Task: estimate the WC result for the point defect Ge$_{\mathrm{As}}$ (next to 4 Al) in GaAl$_2$As$_3$ (P6$_3$mc) (1 out of 24) (remark: doubtful).
Answer: total magnetic moment per cell 0.470 μB and maximum local spin moment 0.045 μB

Q: What does PBEsol give for Mn$_2$Co$_3$PtNi$_2$ (Cmmm)?
A: The density of electronic states g(E) within roughly 0.4 eV on either side of the Fermi level is 1.406 states/eV per atom, the spin polarization around the Fermi energy is 25.07 %, the VRH shear modulus G is 119.8 GPa, the modulus of elasticity (Hill average) is 302.7 GPa, the highest phonon frequency at q = 0 for the cell used in the calculation is 287.8 cm⁻¹ and the maximum local spin moment is 2.554 μB.

Q: What does HSE06 give for the (111) surface of Ni8N (Fm-3m) (8.2 Å film) (remark: doubtful: it includes the strain energy of another functional's geometry)?
A: The surface energy per unit area is 1.1 J/m².

Task: estimate the r2SCAN result for VRu$_3$Si$_2$ (P4/mmm).
Answer: a-axis length 2.920 Å and c-axis lattice parameter 8.947 Å

Task: estimate the AM05 result for the point defect Cd$_{\mathrm{Al}}$ (next to 2 Co, 2 Ni and 4 Pt) in CoPt$_3$Ni$_2$Al$_6$ (C2/m) (1 out of 12) (remark: not the ground state; doubtful: it includes the strain energy of another functional's geometry).
Answer: energy of substitution 1.5 eV

Task: estimate the r2SCAN result for a (10$\bar{1}$0)-oriented TiCoAl surface (P6$_3$/mmc) (thickness t = 10.8 Å).
Answer: surface energy per unit area 2.5 J/m²

Q: What does PBEsol give for a (11$\bar{2}$0)-oriented SrCaRhGa surface (R3m) (thickness t = 10.6 Å)?
A: The surface energy per unit area is 0.8 J/m².

Task: estimate the HSE12s result for a (001)-oriented Ru$_2$Si surface (C2/m) (thickness t = 5.4 Å).
Answer: density of electronic states g(E) within roughly 0.2 eV on either side of the Fermi level 0.502 states/eV per atom

Q: What does r2SCAN give for the (001) surface of BaCaPb (Pnma) (9.6 Å film)?
A: The surface energy per unit area is 0.6 J/m².

Task: estimate the r²SCAN+rVV10 result for Pd substituting for Ni in LaNiO3 (R-3c) (1 in 8).
Answer: density of electronic states g(E) within roughly 0.4 eV on either side of the Fermi level 0.276 states/eV per atom

Task: estimate the WC result for the point defect Cl$_{\mathrm{S}}$ in stannite CZGS (12.5% Cl-doped).
Answer: calculated largest eigenvalue gap in the neighborhood of the Fermi level 0.217 eV and calculated electronic gap between occupied and empty levels 0.000 eV
Measurements on undoped Cu2ZnGeS4 (stannite, I-42m) find a band gap of 2.25 eV (300 K, direct).

Task: estimate the PBEsol result for Co$_2$Ni$_3$Cu$_2$ (I4mm) (remark: without LO-TO splitting).
Answer: highest-frequency Γ mode without LO–TO splitting 292 cm⁻¹

Task: estimate the HSE06 result for the point defect V$_{\mathrm{O}}$[0] (site 1 of 3) in langasite-type Ba$_3$Fe$_3$Si$_2$TaO$_{14}$ (46 atoms/cell) (remark: not the ground state).
Answer: mean radial displacement of the defect's first coordination shell (positive outward) -0.152 Å and max. displacement of host atoms 0.152 Å

Q: What does PBEsol give for BiAs$_3$Se$_3$O$_4$ (Amm2)?
A: The density of electronic states g(E) within roughly 0.4 eV on either side of the Fermi level is 0.099 states/eV per atom.

Q: What does PBEsol give for Zr$_2$GaSb$_3$ (P$\bar{4}$m2)?
A: The density of electronic states g(E) within roughly 0.4 eV on either side of the Fermi level is 0.367 states/eV per atom.

Task: estimate the PET-OMat-S (machine-learned potential) result for CePd2Al7In (No. 8).
Answer: E$_{form}$ -0.5 eV per atom

Q: What does HISS give for a (10$\bar{1}$0)-oriented FeCoSi surface (P$\bar{6}$2m) (thickness t = 20.3 Å) (remark: doubtful)?
A: The WF is 4.3 eV.

Task: estimate the HSE06 result for the point defect Pd$_{\mathrm{Cu}}$ in T′-lanthanum copper oxide (1 out of 5) (remark: doubtful: the run may have ended in a false, metastable or unconverged electronic or spin state).
Answer: density of electronic states g(E) within roughly 0.4 eV on either side of the Fermi level 0.079 states/eV per atom

Task: estimate the HSE06 result for the point defect Li$_{\mathrm{Cu}}$ in SrCu$_2$Si$_2$ (I4/mmm) (1 out of 10).
Answer: energy of substitution 0.1 eV

Task: estimate the r2SCAN result for Sc$_8$SnSiGe$_2$S$_4$ (C2/m).
Answer: E$_{form}$ -1.4 eV per atom

Q: What does PBEsol give for Ta2NbMoCo12 (C2)?
A: The density of electronic states g(E) within roughly 0.4 eV on either side of the Fermi level is 0.982 states/eV per atom.

Task: estimate the r²SCAN+SOC result for Cs$_4$BeP$_2$ (R$\bar{3}$m).
Answer: directionally averaged hole effective mass (harmonic mean) 1.295 m_0

Task: estimate the PBEsol result for a (110)-oriented Zr$_4$CrZn$_3$ surface (P4/mmm) (thickness t = 9.3 Å).
Answer: average distance from each atom to its closest neighbor 2.749 Å, film thickness (nucleus to nucleus) 7.107 Å and minimum atomic pair distance r$_{min}$ 2.647 Å

Q: What does HLE17 give for the point defect Pt$_{\mathrm{Ge}}$[0] (site 2 of 3) in Ca$_2$NbPt$_3$Ge$_4$ (P$\bar{4}$m2) (30 atoms/cell)?
A: The density of electronic states g(E) within roughly 0.4 eV on either side of the Fermi level is 0.511 states/eV per atom.